Computed values

Formula  Case  Functional  Remark  Result
wurtzite AlN with O on 12.5% of the anion sites and compensating vacancies on 4.17% of the cation sites  stress-free, Al46N42O6 cell, uniform polarization reversal through the layered hexagonal structure  HSE06 on r²SCAN+rVV10 geometries  -  calculated electronic band gap (at the transition state) 4.75 eV
Ti(0001) with 0.8 I/nm² on the terrace  etch step *TiI + *I → TiI2(g) (the Ti is an adatom, and takes I from the terrace), 1.19 nm² slab cell  transition-state theory on RPBE//r²SCAN+rVV10  not checked against measurements; its electronic state is in doubt; r2SCAN+rVV10's magnetism here may be an artefact; the products lie above the transition state; the saddle may be that of another motion  log10 k for crossing the barrier at 25 °C (k in s⁻¹) 10.8; log10 k for crossing the barrier at 250 °C (k in s⁻¹) 11.5; log10 k for crossing the barrier at 600 °C (k in s⁻¹) 11.8
polar orthorhombic (Pca21) ZrO2 with Mg on 3.12% of the cation sites and compensating vacancies on 1.56% of the O sites  (111) film at +2% biaxial strain, one quasi-random Zr31MgO63 cell  DFT (LDA)  not checked against measurements  lattice parameter a 5.244 Å; b lattice parameter 5.059 Å; c-axis lattice parameter 5.067 Å
NF3 adsorbed on AlN(0001) with NH2 on 3/4 of the top Al atoms and NH3 on the remaining 1/4  non-dissociative adsorption, θ = 1.00 nm⁻²  r²SCAN+rVV10  the slab has an unscreened polarization field  distortion energy of the surface on adsorption 0.00 eV; adsorbate deformation energy 0.00 eV; interaction energy of the strained adsorbate and surface in the distortion/interaction analysis -0.20 eV; nonlocal vdW term of the adsorption energy -0.13 eV; change in zero-point energy upon adsorption 0.01 eV; maximum harmonic frequency of the adsorbate 1036 cm^-1